Calculated properties

Within BEEF-vdW, MgNiPd3Ag4 (Imm2) is found to have a D(E) averaged from about 0.4 eV below to about 0.4 eV above EF of 0.771 states/eV per atom and a mixing energy relative to MgPd4Ag4 and MgNi4Ag4 in the I4/mmm structure of 13.3 meV per atom.
The Mn_Nb defect in A15 Nb3Si (site fraction 1/24) was studied in PBEsol, where its D(E) averaged from about 0.4 eV below to about 0.4 eV above EF equals 1.012 states/eV per atom.
Ni7GaP2 (I4/mmm) was studied in PBEsol, where its D(E) averaged from about 0.4 eV below to about 0.4 eV above EF equals 0.536 states/eV per atom.
The neutral S_Au defect in AuCu2AlS4 (I-42m) (32-atom supercell) was studied in r2SCAN, where its D(E) averaged from about 0.4 eV below to about 0.4 eV above EF equals 0.592 states/eV per atom.
Within r2SCAN, IrPd2Ge4 (P-1) is found to have a D(E) averaged from about 0.4 eV below to about 0.4 eV above EF of 0.327 states/eV per atom.
Within r²SCAN+rVV10, HfTaCN (P3m1) is found to have a D(E) averaged from about 0.4 eV below to about 0.4 eV above EF of 0.181 states/eV per atom.
Within LDA, NbIrCo4 (F-43m) is found to have a D(E) averaged from about 0.4 eV below to about 0.4 eV above EF of 1.501 states/eV per atom, a spin polarization P close to the Fermi level of -42.65 % and a maximum local spin moment of 1.187 μ_B.
Within PBEsol, Ta3W2Mo2P7 (P3m1) is found to have a D(E) averaged from about 0.4 eV below to about 0.4 eV above EF of 0.350 states/eV per atom.
CuAsSe (Pnma) was studied in WC, where its D(E) averaged from about 0.4 eV below to about 0.4 eV above EF equals 0.159 states/eV per atom.
Within PBEsol, the neutral Ti_Fe defect in TiFe4Zn (F-43m) (24-atom supercell) (remark: doubtful) is found to have a D(E) averaged from about 0.4 eV below to about 0.4 eV above EF of 0.836 states/eV per atom, a spin polarization P close to the Fermi level of 4.37 %, a total magnetization of the cell of 18.8 μ_B and a maximum local spin moment of 1.620 μ_B.
ordered Mg2.5Zn0.5Ag (Pbam) was studied in r²SCAN+rVV10, where its D(E) averaged from about 0.4 eV below to about 0.4 eV above EF equals 0.276 states/eV per atom.
The Mg_V defect in C15 Laves phase TaV2 (site fraction 1/16) was studied in AM05, where its D(E) averaged from about 0.4 eV below to about 0.4 eV above EF equals 1.141 states/eV per atom.